First-principles data

| Compound | Space group | Case | Method | Remark | CBM depth below vacuum [eV] |
|---|---|---|---|---|---|
| InGaSe2 | #160 | two-dimensional structure, 4L | PBE0@PBE | doubtful | 3.96 |
| LiBGeO4 | #82 | (100)-oriented surface, film thickness 4.5 Å | HSE06 | - | 4.55 |
| MgZnO2 | #123 | (110)-oriented surface, film thickness 12.6 Å | LDA | - | 3.32 |
| HgGeSe2 | #31 | (100)-oriented surface, film thickness 5.9 Å | PBE | - | 4.78 |
| Al5InSb6 | #157 | (10-10)-oriented surface, film thickness 19.6 Å | HSE06 | - | 3.72 |
| Ga4TeSeS2 | - | two-dimensional structure | WC | - | 3.69 |
| GeSiO4 | #65 | (100)-oriented surface, film thickness 9.2 Å | r2SCAN | - | 4.74 |
| GeBiSbTe4 | R3m | sheet, 2 layers | rev-vdW-DF2 | doubtful | 4.44 |
| Sb4S3Te3 | - | neutral S-site vacancy (3-fold site) in a sheet, 20 atoms per supercell | r²SCAN+D3(BJ) | - | 4.55 |
| Sc3SbAs2Se3Te6 | - | two-dimensional structure | PW91 | doubtful | 5.10 |
| B3Al2As5 | C2 | (100) surface, 4.1 Å film | PBEsol | - | 4.18 |
| sodium chromium disulfide | #164 | (11-20)-oriented surface, film thickness 7.0 Å | PBEsol | - | 4.04 |
| zircon-type lutetium orthovanadate | #141 | (110)-oriented surface, film thickness 5.0 Å | r²SCAN+rVV10 | - | 4.49 |
| BiSbI6 | #149 | two-dimensional structure, 1L nanosheet | r²SCAN+D3(BJ) | - | 3.85 |
| WS2 | - | sheet | PBE | - | 3.68 |
| rock-salt lithium chloride | - | (001)-oriented surface, film thickness 12.9 Å | PBEsol | - | 1.12 |